compound	case	functional	remark	result
outward N diffusion step at the TiSi(210) surface terminated by Si and Ti	axes b < c < a, the most weakly bound atom of an adsorbed layer of 5.1 N atoms/nm² (5 per cell), with the others left on the surface, from its most stable site up to 2.15 Å deep to that on the surface	RPBE + harmonic transition-state theory on rescaled rev-vdW-DF2 geometries and vibrations	not checked against measurements	decadic logarithm of the 200 °C rate coefficient in s⁻¹ 4.4; decadic logarithm of the 300 °C rate coefficient in s⁻¹ 5.9; decadic logarithm of the 400 °C rate coefficient in s⁻¹ 6.9
non-crystalline Ta2O5	reaction Ta-O + H2S → Ta-SH + H-O of one molecule with one Ta-O bond, local geometry of one site selected for a low transition state: Ta–O 1.84 Å, Ta–O–Ta 141°, 6 O nearest neighbours at the attacked Ta, 2 Ta at the leaving O	transition-state theory on r2SCAN+rVV10	not checked against measurements; a learned potential made the glass; other bonds change too; may be several orders of magnitude too high; the search is unsure in glasses with a metal; includes the molecule's move from another atom, where it may react more easily; the attacked bond doesn't fully break; a higher saddle may lie on the way; no tunnelling or back reaction	lg k at 25 °C (rate constant k in s⁻¹, reactant molecule already beside the bond) -0.4
FSG dielectric (SiOF) with [F] = 7 at.% (Si36F8O68)	reaction Si-O + HBr → Si-Br + H-O of one molecule with one Si-O bond, at a typical Si–O–Si linkage of 142°, breaking bond 1.62 Å, target Si bonded to 4 O, leaving O to 2 Si	transition-state theory on r2SCAN+rVV10	not checked against measurements; the glass is a bond-switching model; may be several orders of magnitude too high; the highest of 2 saddles; no tunnelling or back reaction	lg k at 25 °C (rate constant k in s⁻¹, reactant molecule already beside the bond) -25.1; reaction rate per bond at 25 °C in equilibrium with a gas reservoir at 1 bar (log10 of the value in s⁻¹) -25.4
N out-diffusion at the Ti(0001) surface	N areal density 1.9 nm⁻², from the energetically preferred site 2.15–4.3 Å below the surface to that in the top 2.15 Å	r2SCAN+rVV10 + harmonic transition-state theory on rescaled rev-vdW-DF2 geometries and vibrations	the same calculation in rev-vdW-DF2 missed its lab check; magnetic, but relaxed without spin	decadic logarithm of the 200 °C rate coefficient in s⁻¹ -11.9; decadic logarithm of the 300 °C rate coefficient in s⁻¹ -7.5; decadic logarithm of the 400 °C rate coefficient in s⁻¹ -4.4
migration of the O atom deeper into Rh at its (111) surface	O coverage 14.2 nm⁻² (8 per cell), least strongly bound atom, lowest-energy subsurface site at depth ≤ 2.15 Å → lowest-energy site at depth 2.15–4.3 Å, others stay on the surface	BEEF-vdW + harmonic transition-state theory on rescaled rev-vdW-DF2 geometries and vibrations	not checked against measurements	decadic logarithm of the 200 °C rate coefficient in s⁻¹ -3.2; decadic logarithm of the 300 °C rate coefficient in s⁻¹ -0.4; decadic logarithm of the 400 °C rate coefficient in s⁻¹ 1.7
inward transport of atomic fluorine at the IrSi (011) facet terminated by silicon	b<a<c axes, F at 1.3 atoms per nm², from the minimum-energy site in the 0–2.15 Å depth range to the minimum-energy site in the 2.15–4.3 Å depth range	RPBE + harmonic transition-state theory on rescaled rev-vdW-DF2 geometries and vibrations	not checked against measurements; a host atom moved far off its site; a whole plane shifted sideways, so it may depend on the slab's size	decadic logarithm of the 200 °C rate coefficient in s⁻¹ 2.6; decadic logarithm of the 300 °C rate coefficient in s⁻¹ 4.3; decadic logarithm of the 400 °C rate coefficient in s⁻¹ 5.5
outward diffusion of hydrogen at the Al-terminated γ-TiAl(110) surface	indices of the four-atom cell, 1.5 H atoms/nm², from its most stable site 2.15 to 5 Å deep to that up to 2.15 Å deep, no tunneling	r2SCAN+rVV10 + harmonic transition-state theory on rescaled rev-vdW-DF2 geometries and vibrations	not checked against measurements; the slab may have a lower magnetic state	decadic logarithm of the 200 °C rate coefficient in s⁻¹ 5.7; decadic logarithm of the 300 °C rate coefficient in s⁻¹ 7.0; decadic logarithm of the 400 °C rate coefficient in s⁻¹ 7.8
migration of the F atom deeper into Mo at its (111) surface	starting at the energetically preferred surface site and ending at the preferred site in the first 2.15 Å below the surface, 1.9 F atoms/nm²	BEEF-vdW + harmonic transition-state theory on rescaled rev-vdW-DF2 geometries and vibrations	not checked against measurements	decadic logarithm of the 200 °C rate coefficient in s⁻¹ -49.6; decadic logarithm of the 300 °C rate coefficient in s⁻¹ -38.7; decadic logarithm of the 400 °C rate coefficient in s⁻¹ -31.1
inward diffusion of N at the Si-terminated C49-TiSi2(021) surface	axes a < c < b, the most weakly bound atom of an adsorbed layer of 4.9 N atoms/nm² (4 per cell), with the others left on the surface, from its most stable site up to 2.37 Å deep to that 2.37 to 4.73 Å deep	BEEF-vdW + harmonic transition-state theory on rescaled rev-vdW-DF2 geometries and vibrations	not checked against measurements; the real surface would probably be partly covered by its own adatoms	decadic logarithm of the 200 °C rate coefficient in s⁻¹ -15.8; decadic logarithm of the 300 °C rate coefficient in s⁻¹ -10.8; decadic logarithm of the 400 °C rate coefficient in s⁻¹ -7.3
inward transport of atomic oxygen at the NbSi2 (10-12) facet terminated by silicon	starting at the energetically preferred surface site and ending at the preferred site in the first 2.15 Å below the surface, 1.0 O atoms/nm²	BEEF-vdW + harmonic transition-state theory on rescaled rev-vdW-DF2 geometries and vibrations	not checked against measurements; the saddle leads to a state with a displaced host atom	decadic logarithm of the 200 °C rate coefficient in s⁻¹ -10.4; decadic logarithm of the 300 °C rate coefficient in s⁻¹ -6.3; decadic logarithm of the 400 °C rate coefficient in s⁻¹ -3.5
B out-diffusion at the Cu(100) surface	initial state: most stable subsurface site down to 2.15 Å, final state: most stable surface site, 1.7 B atoms nm⁻²	BEEF-vdW + harmonic transition-state theory on rescaled rev-vdW-DF2 geometries and vibrations	not checked against measurements; a host atom moved far off its site; metastable, as a structure with a displaced host atom lies lower	decadic logarithm of the 200 °C rate coefficient in s⁻¹ 11.1; decadic logarithm of the 300 °C rate coefficient in s⁻¹ 11.4; decadic logarithm of the 400 °C rate coefficient in s⁻¹ 11.6
non-crystalline Hf2Si2O5N2	reaction Hf-O + H2 → Hf-H + H-O of one molecule with one Hf-O bond, at one representative 2.33 Å Hf–O bond, attacked Hf coordinated by 5 O and 2 N, leaving O by 1 Si and 2 Hf at 87° and 108° to that bond	transition-state theory on r2SCAN+rVV10	not checked against measurements; a learned potential made the glass; may be several orders of magnitude too high; the search is unsure in glasses with a metal; includes the molecule's move from another atom, where it may react more easily; the attacked bond doesn't fully break; no tunnelling or back reaction	lg k at 25 °C (rate constant k in s⁻¹, reactant molecule already beside the bond) -9.4
inward diffusion of O at the Al-terminated NiAl(100) surface	1.5 O atoms/nm², from its most stable site up to 2.15 Å deep to that 2.15 to 4.3 Å deep	RPBE + harmonic transition-state theory on rescaled rev-vdW-DF2 geometries and vibrations	not checked against measurements	decadic logarithm of the 200 °C rate coefficient in s⁻¹ 7.5; decadic logarithm of the 300 °C rate coefficient in s⁻¹ 8.4; decadic logarithm of the 400 °C rate coefficient in s⁻¹ 9.1
C out-diffusion at the Ru(10-11) surface	initial state: most stable subsurface site down to 2.15 Å, final state: most stable surface site, 1.5 C atoms nm⁻²	RPBE + harmonic transition-state theory on rescaled rev-vdW-DF2 geometries and vibrations	the same calculation in rev-vdW-DF2 missed its lab check	decadic logarithm of the 200 °C rate coefficient in s⁻¹ 12.9; decadic logarithm of the 300 °C rate coefficient in s⁻¹ 13.0; decadic logarithm of the 400 °C rate coefficient in s⁻¹ 13.0
migration of the F atom deeper into Pd at its (111) surface	the most weakly bound atom of an adsorbed layer of 5.0 F atoms/nm² (3 per cell), with the others left on the surface, from its most stable site on the surface to that 2.15 to 4.3 Å deep	BEEF-vdW + harmonic transition-state theory on rescaled rev-vdW-DF2 geometries and vibrations	not checked against measurements; the saddle leads to a state with a displaced host atom	decadic logarithm of the 200 °C rate coefficient in s⁻¹ -16.9; decadic logarithm of the 300 °C rate coefficient in s⁻¹ -11.8; decadic logarithm of the 400 °C rate coefficient in s⁻¹ -8.2
non-crystalline Ta3N5	reaction Ta-N + CH3OH → Ta-OCH3 + H-N of one molecule with one Ta-N bond, for one 1.98 Å Ta–N bond chosen for its low-energy transition state, attacked Ta coordinated by 5 N, leaving N by 3 Ta, Ta–N–Ta angles 95° and 159° to that bond	transition-state theory on r2SCAN+rVV10	not checked against measurements; a learned potential made the glass; other bonds change too; may be several orders of magnitude too high; the search is unsure in glasses with a metal; includes the molecule's move from another atom, where it may react more easily; the attacked bond doesn't fully break; no tunnelling or back reaction	lg k at 25 °C (rate constant k in s⁻¹, reactant molecule already beside the bond) 5.8
bulkward diffusion of O at ε-TaN(10-11) (N termination)	O coverage 4.8 nm⁻² (4 per cell), least strongly bound atom, lowest-energy subsurface site at depth ≤ 2.15 Å → lowest-energy site at depth 2.15–4.3 Å, others stay on the surface	BEEF-vdW + harmonic transition-state theory on rescaled rev-vdW-DF2 geometries and vibrations	not checked against measurements; metastable, as a structure with another adatom moved lies lower; the saddle leads to a state with a displaced host atom	decadic logarithm of the 200 °C rate coefficient in s⁻¹ -14.3; decadic logarithm of the 300 °C rate coefficient in s⁻¹ -9.5; decadic logarithm of the 400 °C rate coefficient in s⁻¹ -6.1
outward B diffusion step at the Ti5Si3(0001) surface terminated by Si and Ti	B areal density 2.1 nm⁻², from the energetically preferred site 2.15–4.3 Å below the surface to that in the top 2.15 Å	RPBE + harmonic transition-state theory on rescaled rev-vdW-DF2 geometries and vibrations	not checked against measurements	decadic logarithm of the 200 °C rate coefficient in s⁻¹ -19.7; decadic logarithm of the 300 °C rate coefficient in s⁻¹ -14.0; decadic logarithm of the 400 °C rate coefficient in s⁻¹ -9.9
hydrogenated amorphous silicon carbide (a-SiC:H, 42 at.% H, Si40C44H60 cell)	reaction Si-H + CH3OH → Si-OCH3 + H2 of one molecule with one Si-H bond, at one 1.5 Å bond picked for a low transition state and for a low product, with the attacked Si bonded to 1 H and 3 C, and the leaving H to 1 Si	transition-state theory on r2SCAN+rVV10	not checked against measurements; the glass is a bond-switching model; may be several orders of magnitude too high; no tunnelling or back reaction	lg k at 25 °C (rate constant k in s⁻¹, reactant molecule already beside the bond) -12.1; reaction rate per bond at 25 °C in equilibrium with a gas reservoir at 1 bar (log10 of the value in s⁻¹) -17.9
outward diffusion of B at the ferromagnetic Ni(111) surface	B areal density 2.1 nm⁻², from the energetically preferred site 2.15–4.3 Å below the surface to that in the top 2.15 Å	RPBE + harmonic transition-state theory on rescaled rev-vdW-DF2 geometries and vibrations	not checked against measurements	decadic logarithm of the 200 °C rate coefficient in s⁻¹ -1.6; decadic logarithm of the 300 °C rate coefficient in s⁻¹ 1.0; decadic logarithm of the 400 °C rate coefficient in s⁻¹ 2.9
silicon-rich hydrogenated amorphous silicon nitride (SiN:H) with 13% H (modelled as Si52N56H16)	reaction Si-H + HCl → Si-Cl + H2 of one molecule with one Si-H bond, at one 1.48 Å bond picked as typical, with the attacked Si bonded to 1 H and 3 N, and the leaving H to 1 Si	transition-state theory on r2SCAN+rVV10	not checked against measurements; the glass is a bond-switching model; may be several orders of magnitude too high; no tunnelling or back reaction	lg k at 25 °C (rate constant k in s⁻¹, reactant molecule already beside the bond) -15.9; reaction rate per bond at 25 °C in equilibrium with a gas reservoir at 1 bar (log10 of the value in s⁻¹) -16.3
amorphous CaMgSi2O6	reaction Mg-O + NH3 → Mg-NH2 + H-O of one molecule with one Mg-O bond, at one 2.1 Å bond picked for a low transition state, with the attacked Mg bonded to 5 O, and the leaving O to 1 Si, 2 Mg and 1 Ca at angles of 94°, 96° and 163° to the bond	transition-state theory on r2SCAN+rVV10	not checked against measurements; a learned potential made the glass; other bonds change too; may be several orders of magnitude too high; the search is unsure in glasses with a metal; no tunnelling or back reaction	lg k at 25 °C (rate constant k in s⁻¹, reactant molecule already beside the bond) -7.0; reaction rate per bond at 25 °C in equilibrium with a gas reservoir at 1 bar (log10 of the value in s⁻¹) -9.1
migration of the P atom deeper into tetragonal MoSi2 at its Si-terminated (112) surface	starting at the energetically preferred surface site and ending at the preferred site in the first 2.15 Å below the surface, 1.2 P atoms/nm²	RPBE + harmonic transition-state theory on rescaled rev-vdW-DF2 geometries and vibrations	not checked against measurements; the saddle leads to a state with a displaced host atom	decadic logarithm of the 200 °C rate coefficient in s⁻¹ -34.4; decadic logarithm of the 300 °C rate coefficient in s⁻¹ -26.2; decadic logarithm of the 400 °C rate coefficient in s⁻¹ -20.4
amorphous SnO2	reaction Sn-O + H2O → Sn-OH + H-O of one molecule with one Sn-O bond, at one 2.04 Å bond picked as typical, with the attacked Sn bonded to 7 O, and the leaving O to 3 Sn at angles of 109° and 133° to the bond	transition-state theory on r2SCAN+rVV10	not checked against measurements; a learned potential made the glass; other bonds change too; the search is unsure in glasses with a metal; includes the molecule's move from another atom, where it may react more easily; rough, as the saddle's unstable mode wasn't resolved; no tunnelling or back reaction	lg k at 400 °C (rate constant k in s⁻¹, reactant molecule already beside the bond) 0.5; lg k at 900 °C (rate constant k in s⁻¹, reactant molecule already beside the bond) 5.8